LAK on r²SCAN geometries run on amorphous InGaZnO4 (cooled at 3 K/ps), O atom (bonded to 3 In and 1 Zn; 3.43 Å from the defect) at interstitial H (charge -1; as a hydroxyl; nearest metals Zn at 2.5 Å, Ga at 2.7 Å, Ga at 2.8 Å, Zn at 2.8 Å and In at 2.9 Å) (remark: such values missed their lab check; a learned potential made the glass; metals trap two of the electrons, and in HSE06 such forms are almost never as stable as charge +1) finished: NQCC C_Q for ¹⁷O = 1.33 MHz
LAK on r²SCAN geometries run on a-GaZnO (Ga:Zn = 1:5), O atom (bonded to 4 Zn; 2.73 Å from the defect) at interstitial H (charge -1; as H on metal; nearest metals Zn at 1.6 Å, Zn at 1.7 Å, Zn at 2.2 Å, Zn at 2.8 Å and Zn at 3.2 Å) (remark: such values missed their lab check; a learned potential made the glass; usually not the lowest form at this charge; includes a lasting rearrangement of the glass) finished: NQCC C_Q for ¹⁷O = -1.80 MHz
HSE06 on r²SCAN geometries run on amorphous In-Ga-Zn oxide (In:Ga:Zn = 1:1:2), O atom (bonded to 1 Ga and 2 Zn at 1.82 to 1.93 Å), defect-free, quenched sample 2 (remark: such values missed their lab check; a learned potential made the glass) finished: NQCC C_Q for ¹⁷O = 3.78 MHz
LAK on r²SCAN geometries run on amorphous mixed oxide of indium, gallium and zinc in the atomic proportions 3:1:2, O atom (bonded to 2 In and 1 Ga; 3.06 Å from the defect) at an O vacancy holding two H (charge +2; as one H on metal and a hydroxyl; the missing O was bonded to 2 In and 1 Ga; nearest metals In at 2.1 Å, In at 2.4 Å, Ga at 2.4 Å, Ga at 3.2 Å and Zn at 3.5 Å) (remark: such values missed their lab check; a learned potential made the glass) finished: NQCC C_Q for ¹⁷O = 5.25 MHz
LAK on r²SCAN geometries run on a-GaZnO (Ga:Zn = 1:2), O atom (bonded to 1 Ga and 2 Zn; 3.70 Å from the defect) at an O vacancy (charge +2; the missing O was bonded to 4 Zn; nearest metals Zn at 2.1 Å, Zn at 2.4 Å, Zn at 2.5 Å, Zn at 2.9 Å and Ga at 3.0 Å) (remark: such values missed their lab check; a learned potential made the glass; includes a lasting rearrangement of the glass) finished: NQCC C_Q for ¹⁷O = 5.93 MHz
HSE06 on r²SCAN geometries run on a-InGaO (In:Ga = 1:1), O atom (bonded to 2 In and 2 Ga; 3.50 Å from the defect) at an O vacancy holding one H (charge +1; as H on metal; the missing O was bonded to 3 In and 1 Ga; nearest metals Ga at 1.8 Å, In at 2.3 Å, In at 2.4 Å, Ga at 3.2 Å and In at 3.3 Å) (remark: such values missed their lab check; a learned potential made the glass) finished: NQCC C_Q for ¹⁷O = 4.09 MHz
HSE06 on r²SCAN geometries run on amorphous mixed oxide of indium, gallium and zinc in the atomic proportions 1:1:4, O atom (bonded to 2 In and 1 Zn; 3.05 Å from the defect) at an O vacancy holding two H (charge 0; as two H on metals; the missing O was bonded to 1 In and 3 Zn; nearest metals Zn at 1.9 Å, Zn at 2.1 Å, Zn at 2.3 Å, In at 2.6 Å and Zn at 3.1 Å) (remark: such values missed their lab check; a learned potential made the glass) finished: NQCC C_Q for ¹⁷O = 5.66 MHz
DFT-r2SCAN run on amorphous mixed oxide of indium, gallium and zinc in the atomic proportions 2:1:1, O atom (bonded to 3 In; to 4 In without the defect; 2.91 Å from the defect) at an O vacancy (charge +2; the missing O was bonded to 2 In and 1 Ga; nearest metals In at 2.3 Å, Ga at 2.4 Å, In at 2.4 Å, In at 2.7 Å and Ga at 3.5 Å) (remark: such values missed their lab check; a learned potential made the glass; includes a lasting rearrangement of the glass) finished: NQCC C_Q for ¹⁷O = 4.08 MHz, ηQ = 0.53
DFT-r2SCAN run on a-InZnO (In:Zn = 1:3), O atom (bonded to 4 Zn; 3.11 Å from the defect) at an O vacancy (charge +2; the missing O was bonded to 2 In and 2 Zn; nearest metals In at 1.6 Å, Zn at 2.8 Å, In at 2.8 Å, Zn at 3.2 Å and Zn at 3.2 Å) (remark: such values missed their lab check; a learned potential made the glass; includes a lasting rearrangement of the glass) finished: NQCC C_Q for ¹⁷O = 3.17 MHz, ηQ = 0.74
HSE06 on r²SCAN geometries run on amorphous In-Ga-Zn oxide (In:Ga:Zn = 2:1:2), O atom (bonded to 1 Ga and 2 Zn; 3.64 Å from the defect) at interstitial H (charge +1; as a hydroxyl; nearest metals Ga at 2.4 Å, In at 2.4 Å, In at 2.7 Å, Zn at 2.8 Å and Zn at 3.0 Å) (remark: such values missed their lab check; a learned potential made the glass) finished: NQCC C_Q for ¹⁷O = 5.17 MHz
r²SCAN with semicore states run on amorphous mixed oxide of indium, gallium and zinc in the atomic proportions 4:2:3, O atom (bonded to 2 In and 2 Zn at 1.92 to 2.53 Å), sample 4, generated by quenching, no defect introduced (remark: such values missed their lab check; a learned potential made the glass) finished: NQCC C_Q for ¹⁷O = 3.45 MHz
r²SCAN with semicore states run on amorphous mixed oxide of indium, gallium and zinc in the atomic proportions 4:1:1, O atom (bonded to 3 In and 1 Ga at 1.93 to 2.20 Å), sample 3, generated by quenching, no defect introduced (remark: such values missed their lab check; a learned potential made the glass) finished: NQCC C_Q for ¹⁷O = 3.10 MHz
r²SCAN with semicore states run on amorphous mixed oxide of indium, gallium and zinc in the atomic proportions 2:3:1, O atom (bonded to 3 Ga at 1.86 to 1.89 Å), sample 2, generated by quenching, no defect introduced (remark: such values missed their lab check; a learned potential made the glass) finished: NQCC C_Q for ¹⁷O = 4.93 MHz
DFT-r2SCAN run on amorphous In-Ga-Zn oxide (In:Ga:Zn = 2:2:1), O atom (bonded to 3 In and 1 Ga at 1.97 to 2.25 Å), defect-free, quenched sample 8 (remark: such values missed their lab check; a learned potential made the glass) finished: NQCC C_Q for ¹⁷O = 1.12 MHz, ηQ = 0.72
LAK on r²SCAN geometries run on amorphous mixed oxide of indium, gallium and zinc in the atomic proportions 3:1:1, O atom (bonded to 2 In and 1 Ga; 3.79 Å from the defect) at interstitial H (charge +1; as a hydroxyl; nearest metals In at 2.5 Å, In at 2.8 Å, In at 2.9 Å, In at 3.1 Å and In at 3.1 Å) (remark: such values missed their lab check; a learned potential made the glass) finished: NQCC C_Q for ¹⁷O = 4.37 MHz
LAK on r²SCAN geometries run on amorphous mixed oxide of indium, gallium and zinc in the atomic proportions 5:1:3, O atom (bonded to 2 In and 2 Zn; 3.57 Å from the defect) at interstitial H (charge -1; as a hydroxyl; nearest metals Ga at 2.4 Å, Ga at 2.6 Å, Zn at 2.6 Å, In at 2.7 Å and In at 2.8 Å) (remark: such values missed their lab check; a learned potential made the glass; it may ionize in a larger cell; metals trap two of the electrons, and in HSE06 such forms are almost never as stable as charge +1; includes a lasting rearrangement of the glass) finished: NQCC C_Q for ¹⁷O = 2.51 MHz
HSE06 on r²SCAN geometries run on amorphous mixed oxide of indium, gallium and zinc in the atomic proportions 1:3:2, O atom (bonded to 1 In and 3 Zn; 3.31 Å from the defect) at an O vacancy holding one H (charge -1; as H on metal; the missing O was bonded to 2 In, 1 Ga and 1 Zn; nearest metals Ga at 1.8 Å, In at 1.9 Å, Zn at 2.6 Å, In at 3.0 Å and Ga at 3.6 Å) (remark: such values missed their lab check; a learned potential made the glass; it may ionize in a larger cell; metals trap two of the electrons, and in HSE06 such forms are almost never as stable as charge +1) finished: NQCC C_Q for ¹⁷O = -3.33 MHz
HSE06 on r²SCAN geometries run on glassy In₂O₃, O atom (of a hydroxyl; neighbours In at 2.15 Å (which has 5 O), In at 2.22 Å (5 O), In at 2.44 Å (6 O); H at 0.967 Å; 0.97 Å from the defect) at interstitial H (charge -1; as a hydroxyl; nearest metals In at 2.5 Å, In at 2.5 Å, In at 2.6 Å, In at 2.8 Å and In at 2.8 Å) (remark: such values missed their lab check; a learned potential made the glass; it may ionize in a larger cell; metals trap two of the electrons, and in HSE06 such forms are almost never as stable as charge +1; includes a lasting rearrangement of the glass) finished: NQCC C_Q for ¹⁷O = -6.31 MHz, ηQ = 0.24